Calculated properties

Task: estimate the DFT (LDA) result for MgCdB4H16 (space group Cmm2, No. 35) (remark: doubtful: it includes the strain energy of another functional's geometry).
Answer: enthalpy of mixing ΔH_mix from the P42nm end members MgB2H8 and CdB2H8 0.472 meV/atom